Simulation summary

* aqueous cleavage of the Ti-N bond of Ti(NH2)3-NHTi(NH2)3 (a cluster model of a nitrogen-rich nitride of Ti) by H2O2 (keeping its O-O bond), plus 3 explicit H2O, etchant conc. 1 M, route beginning with attachment of the incoming group to the metal: r2SCAN-D4/SMD//B3LYP-D4 (remark: this method missed its lab check; includes the metal's uptake of water; the metal may hold too few waters; forms with a further bridge, which can be much lower, were left out) TS2 free energy referenced to the free reactants (H-transfer step, T = 25 °C) -390.9 kJ mol⁻¹, free-energy change at 25 °C on going from the isolated reactants to the third transition state (formation of the Ti-O bond) -405.2 kJ mol⁻¹, free-energy change from the separated reactants to the third intermediate at 25 °C (scissile bond intact, incoming non-water group coordinated to the metal) -479.8 kJ mol⁻¹
* Si-Si cleavage reaction between F⁻(aq) and the SiH2(SiH3)-SiH3 cluster model of silicon, 2 extra explicit H2O, [etchant] = 1 M, associative pathway: ωB97M-V/SMD//B3LYP-D4 (remark: this method missed its lab check; no saddle was found, so a constrained structure stands in for it) ΔG‡ of TS2 (Si–Si scission, 25 °C) measured from the separated reactants 80.7 kJ mol⁻¹